Calculated properties

crystal, symmetry, system, experiment, theory, result
HfPd2Ga, Fm-3m, -, -, r2SCAN, theoretical E_gap 0.00 eV
Au2BiSn, P-6m2, -, -, MACE-MPA-0 (machine-learned potential), Hill shear modulus 12.24 GPa; E_VRH 34.62 GPa; elastic stiffness c11 81.15 GPa; elastic stiffness c12 65.04 GPa; elastic stiffness c13 56.60 GPa; elastic stiffness c33 88.81 GPa
ZrInN2, P4/nmm, superlattice with 2/2 periodicity, -, MACE-MPA-0 (machine-learned potential), heat of formation -0.65 eV atom⁻¹
MgZnO2, P-4m2, +2% (100) biaxial strain, -, rigid-ion Morse (force field), mean atomic volume 12.1 Å3/atom
Na3LiH4, Pm-3m, -, -, PBE, electron band mass 0.64 m_0
CdGeN2, R-3m, -, -, PBE0@PBE, theoretical smallest direct gap 2.566 eV
Li4H3I, Pm-3m, -, -, PBEsol, mean high-frequency relative permittivity 4.187; mean long-wavelength refractive index 2.046; refractive index difference ne − no 0.000
Cd2HgS3, I-4m2, -, -, HSE06@PBE, theoretical E_gap 1.43 eV
ScInN2, I-42d, -, -, PBE0, theoretical smallest direct gap 4.168 eV
Na3As-type Na3P, -, +1% (0001) biaxial strain, -, r2SCAN, theoretical smallest direct gap 0.928 eV
K8SeS3, Pm-3m, -, -, PET-OMAD-S (machine-learned potential), compression modulus 19 GPa
α-cristobalite GeO2, P41212, -, "GeO2 (amorphous): Poisson's ratio 0.21, transverse speed of sound 2.21 km/s (290 K); GeO2 (rutile, P42/mnm): longitudinal speed of sound 8.56 km/s (298 K); GeO2 (tetragonal, P42/mnm): Debye temperature 870 K", PET-OMAD-S (machine-learned potential), "elastic stiffness c44 43.71 GPa; ν (Hill average) 0.075; longitudinal wave velocity of the polycrystalline aggregate 3.575 km s⁻¹; speed of sound (shear waves, polycrystal) 2.422 km s⁻¹; θD from the mean sound velocity 320.3 K"